Simulation summary

InTe, free-standing 2D crystal, two layers, parallel, Te over In; PBE+D3(BJ); VBM depth below vacuum: 5.04 eV
Eu4SeSTe2 (space group P4/mmm), SL with (m, n) = (1, 1); LDA (VWN); mean density of states in a window of roughly ±0.4 eV centred on E<sub>F</sub>: 0.893 states/eV per atom; spin polarization ratio near the Fermi energy: 79.86 %; maximum site-projected spin moment: 6.790 μB